{"formula": "W diffusion along the coincidence interface of Rh(111) with Ta-terminated WC-type TaN(0001)", "case": "matched at 16:13 surface cells, rotated by 13.9°, TaN strained by 1.5% and 1.5%", "xc": "RPBE", "remark": "the same calculation in r2SCAN missed its lab check; an idealized interface; metastable, as the host can rebuild around the defect", "energy of the W–vacancy complex on Rh sites above the most stable W configuration there [eV]": 1.29}